LaCoC [P21/c] by r2SCAN -> magnitude of the Co quadrupole coupling constant 86.9 MHz, highest-frequency Co NQR line 18.6 MHz, electric field gradient (EFG) V_zz at carbon nuclei 2.82 ×10²¹ V/m², (V_xx − V_yy)/V_zz at the C site 0.75
hexagonal VCrAlC [P6₃mc] by r2SCAN -> magnitude of the Cr quadrupole coupling constant 3.07 MHz, highest-frequency Cr NQR line 1.66 MHz, electric field gradient (EFG) V_zz at aluminum nuclei -3.37 ×10²¹ V/m², (V_xx − V_yy)/V_zz at the Al site 0.07, magnitude of the Al quadrupole coupling constant 11.9 MHz, highest-frequency Al NQR line 3.58 MHz
hexagonal Cu₂InGa₂ [P6₃/mmc] by r2SCAN -> magnitude of the In quadrupole coupling constant 133 MHz, highest-frequency In NQR line 22.2 MHz, electric field gradient (EFG) V_zz at gallium nuclei -2.95 ×10²¹ V/m², (V_xx − V_yy)/V_zz at the Ga site 0.00, magnitude of the Ga quadrupole coupling constant 12.2 MHz, highest-frequency Ga NQR line 6.10 MHz
monoclinic Ba₂UNbO₆ [C2/m] by r2SCAN+U -> magnitude of the Nb quadrupole coupling constant 15.4 MHz, highest-frequency Nb NQR line 2.56 MHz
tetragonal Ca₂CuAu₇ [P-4m2] by r2SCAN -> magnitude of the Cu quadrupole coupling constant 12.7 MHz, highest-frequency Cu NQR line 6.33 MHz
hexagonal Cs₅LiSb₂ [P6₃/mmc] by r2SCAN+rVV10 -> magnitude of the Sb quadrupole coupling constant 4.09 MHz, highest-frequency Sb NQR line 1.23 MHz
tetragonal SrMgGa [P4/nmm] by r2SCAN -> magnitude of the Mg quadrupole coupling constant 1.23 MHz, highest-frequency Mg NQR line 0.368 MHz, electric field gradient (EFG) V_zz at gallium nuclei 1.30 ×10²¹ V/m², (V_xx − V_yy)/V_zz at the Ga site 0.00, magnitude of the Ga quadrupole coupling constant 5.37 MHz, highest-frequency Ga NQR line 2.68 MHz
tetragonal Zr₅Co₂Ni [I4/mcm] by r2SCAN -> magnitude of the Ni quadrupole coupling constant 2.39 MHz, highest-frequency Ni NQR line 1.19 MHz